Simulation summary

formula; space group; system; functional; remark; energy of formation [eV]
W₃MoRu₁₂; Pmm2, No. 25; neutral W vacancy (site 3 of 3), 32-atom host supercell, chemical potentials taken from the elemental phases; r²SCAN; -; 3.3
ScPdAuAg; I4̄m2, No. 119; neutral interstitial H, 32-atom host supercell, chemical potentials taken from the elemental phases; r²SCAN+SOC; doubtful: it includes the strain energy of another functional's geometry; 0.1
Hf₂CrIn; P4/mmm, No. 123; neutral interstitial O, 32-atom host supercell, chemical potentials taken from the elemental phases; r²SCAN; -; -2.2
SrCa₂Pt₈Pd; C2/m, No. 12; neutral Pt on the Ca site, 36-atom host supercell, chemical potentials taken from the elemental phases; optB88-vdW; doubtful: it includes the strain energy of another functional's geometry; 3.4
Mg4YCu2; R-3m; neutral Y-on-Mg antisite (4-fold site), 28-atom cell, from the pure elements; PET-MAD-S 1.6 (machine-learned potential); -; 0.4
CaLaPTe; R3m; neutral La-on-Ca antisite, 28-atom cell, from the pure elements; LDA; doubtful; -0.5
ReOF₂; -; neutral F vacancy (site 2 of 2) in a sheet, 32-atom host supercell, chemical potentials taken from the elemental phases; r²SCAN; doubtful; 3.9
Mg₂Pt₃Ga₂; R3̄m, No. 166; neutral interstitial C, 28-atom host supercell, chemical potentials taken from the elemental phases; vdW-DF; doubtful: it includes the strain energy of another functional's geometry; 3.7
Ti12AgIn3; P4/mmm; neutral Ag-on-In antisite (site 2 of 2), 32-atom cell, from the pure elements; PBEsol; -; 0.9
MgPbSSe; P6̄m2, No. 187; neutral Se on the Pb site, 32-atom host supercell, chemical potentials taken from the elemental phases; optB88-vdW; doubtful: it includes the strain energy of another functional's geometry; 2.5
SrMg₆Zn₄; P6̄m2, No. 187; neutral Mg vacancy (11-fold site), 33-atom host supercell, chemical potentials taken from the elemental phases; r²SCAN+D3(BJ)-ATM; -; 1.4
MoIrCo₂; P4/mmm, No. 123; neutral Co vacancy, 32-atom host supercell, chemical potentials taken from the elemental phases; r²SCAN+rVV10; doubtful: it includes the strain energy of another functional's geometry; 2.0
Ga₆PAs₅; P31m, No. 157; neutral As vacancy (site 1 of 2), 36-atom host supercell, chemical potentials taken from the elemental phases; PBEsol; doubtful; 2.9
Cd₅HgSe₄Te₂; Cm, No. 8; neutral Se vacancy (site 4 of 4), 36-atom host supercell, chemical potentials taken from the elemental phases; PET-OMat-S (machine-learned potential); -; 2.5
LaCuAuGe₂; I4̄m2, No. 119; neutral La self-interstitial, 25-atom host supercell, chemical potentials taken from the elemental phases; PBEsol; -; 3.7
Ti₂Nb₃CN₄; P6̄m2, No. 187; neutral C vacancy, 40-atom host supercell, chemical potentials taken from the elemental phases; r²SCAN; -; 0.8